Calculated properties

monoclinic HfO2 (space group P2_1/c), point defect C_{O}, O_3c site, defect charge +4, C relaxed to an interstitial-like position next to the vacated site
functional: r2SCAN
on-site force constant of C along the softest direction: 6.5 eV/Å²
C self-force constant in the principal direction of intermediate stiffness: 41.5 eV/Å²
on-site force constant of C along the stiffest direction: 46.2 eV/Å²

wurtzite AlN (space group P6_3mc), point defect C_{i}, net charge -2 e
functional: HSE06
remark: from a small supercell, whose images affect the defect strongly
on-site force constant of C along the softest direction: 17.5 eV/Å²
C self-force constant in the principal direction of intermediate stiffness: 22.6 eV/Å²
on-site force constant of C along the stiffest direction: 44.6 eV/Å²